DFT results

r2SCAN run on CoFCl in P21/m, #11, two-dimensional structure, thickness 1 layer (remark: doubtful: it includes the strain energy of another functional's geometry) finished: E_form = -1.59 eV per atom
PBEsol+D3 run on In2BP3 in I-4m2, #119 (remark: doubtful: it includes the strain energy of another functional's geometry) finished: E_form = 0.03 eV per atom
PET-OMat-S (machine-learned potential) run on ordered Al0.125In0.875Se in Cm, #8 (remark: doubtful: it includes the strain energy of another functional's geometry) finished: E_form = -0.54 eV per atom
r²SCAN+SOC run on La3Bi7 in Cmmm, #65 (remark: doubtful: it includes the strain energy of another functional's geometry) finished: E_form = -0.71 eV per atom